Calculated properties

GGA-PBEsol gives the (100) surface plane of Sr$_{2}$PbGe$_{2}$ [Cmmm] (4.0 Å thick film) a surface energy of 0.8 J/m2.
GGA-PBEsol predicts that the (010) surface plane of AuZn$_{5}$ [P2$_{1}$/m] (12.0 Å thick film) has a surface energy of 1.1 J/m2.
r2SCAN meta-GGA predicts that the (11-20) surface of Cd3Zn2SeTe4 [R3m] (8.8 Å film) has a surface energy of 0.3 J/m2.
DFT-LDA predicts that the (010) surface of RbKSe5 [Cm] (12.6 Å film) (remark: doubtful: it includes the strain energy of another functional's geometry) has a surface energy of 0.4 J/m2.